gas-phase dissociative electron attachment e⁻ + AsH(NEtMe)2 → As(NEtMe)2 + H⁻; r2SCAN-D4//ωB97X-D3(BJ) (remark: not checked against measurements); thermochemical threshold energy at 0 K: 2.06 eV
C (Fd-3m), B on C's site next to Si on C's site, charge +1, atom: C with 1 B at 1.53 Å and 3 C at 1.53 to 1.61 Å, 1.5 Å from the defect; r2SCAN ΔSCF (remark: such values missed their lab check; one k-point can split like atoms by about 0.3 eV; less sure, as charge may have moved towards the hole); core-level C 1s binding-energy shift (relative to the perfect crystal): 0.40 eV; final-state (screening) part of the C 1s shift (relative to the perfect crystal): -0.24 eV
a-In-Ga-O (cation ratio In:Ga = 1:1), O atom (bonded to 1 In and 2 Ga; 2.75 Å from the defect) at interstitial H (charge +1; as a hydroxyl; nearest metals Ga at 2.5 Å, In at 2.6 Å, Ga at 2.6 Å, Ga at 2.7 Å and In at 2.8 Å); DFT-r2SCAN (remark: such values missed their lab check; a learned potential made the glass; includes a lasting rearrangement of the glass); quadrupole coupling C_Q of ¹⁷O: 5.73 MHz; field-gradient asymmetry η: 0.01
AlTi (P4/mmm), L1_0 phase strained along the normal of (110) with the in-plane dimensions held fixed; DFT-r2SCAN (remark: past the first instability in r2SCAN); true tensile stress (at 30% tensile strain): 21.0 GPa; true tensile stress (at 33% tensile strain): 20.9 GPa; true tensile stress (at 36% tensile strain): 20.7 GPa; true tensile stress (at 39% tensile strain): 20.5 GPa
gas-phase protolysis Mo((CH3)3CN)2Cl2 + CH3OH → Mo((CH3)3CN)2(CH3O)Cl + HCl; transition-state theory with Eckart tunneling on ωB97M-V//ωB97X-D3(BJ) (remark: this method missed its lab check on rates); log10 of the reaction probability per collision (100 °C, high-pressure limit): -9.9; log10 of the reaction probability per collision (200 °C, high-pressure limit): -9.0; log10 of the reaction probability per collision (300 °C, high-pressure limit): -8.4; log10 of the reaction probability per collision (400 °C, high-pressure limit): -7.9
monoclinic ZrO2 (P21/c), Ta on Zr's site next to Y on Zr's site, charge 0, atom: Y with 7 O at 2.16 to 2.33 Å, part of the defect; HSE06 ΔSCF on r2SCAN geometries (remark: such values missed their lab check, which had only other elements); core-level Y 3d binding-energy shift (relative to Y on Zr's site at charge -1): 0.26 eV
Ge_Ir substitutional defect in amorphous Ir₄₅Ta₅₅, mean value over the sites sampled; DFT-r2SCAN (remark: not checked against measurements; a learned potential made the glass; only 2 sites gave a value); substitution energy (against bulk Ge and bulk Ir): 0.85 eV
complex of one oxygen vacancy and 2 fluorine atoms near the a-HfO₂/a-SiO₂ interface, 5.5 angstroms inside the SiO₂ (amorphous) from interface 1; DFT-r2SCAN (remark: one site in one model; not checked against measurements); passivation reaction energy (negative if exothermic) exchanging atoms with F2 molecules (Fermi level at mid-gap of amorphous HfO2): -8.02 eV; passivation reaction energy (negative if exothermic) from 2 HF, releasing H2 (Fermi level at mid-gap of amorphous HfO2): -2.38 eV
BP (F-43m), under uniaxial tension along [100], all other stress components relaxed; DFT-r2SCAN; distance between the B-P neighbours that the load stretches most (at 27.5% tensile strain): 2.152 Å
a-In-Ga-O (cation ratio In:Ga = 2:1), In atom (bonded to 6 O; 3.87 Å from the defect) at an O vacancy holding one H (charge +1; as H on metal; the missing O was bonded to 1 In and 2 Ga; nearest metals Ga at 1.9 Å, Ga at 2.5 Å, In at 2.6 Å, In at 2.9 Å and Ga at 3.6 Å); HSE06 on r2SCAN geometries (remark: such values missed their lab check, which had only other elements; a learned potential made the glass); quadrupole coupling C_Q of ¹¹⁵In: 152 MHz
an O vacancy with added OH near the interface of Si4O5N2 on Si(001), 0.3 Å into the amorphous Si4O5N2 from interface 1; TASK (remark: one site in one model; a lower structure may be missing; its depth differs with its charge; the same calculation in HSE06 missed its lab check); transition level above valence band of Si (0/-1): 0.75 eV
GaN(11-20) surface without adsorbates, neutral Ca atom on Ga's site, periodic surface cell, 1.14 nm²; r2SCAN+rVV10 (remark: includes a rearrangement of the surface); Bader charge of the Ca atom (in the top atomic layer): 1.55 e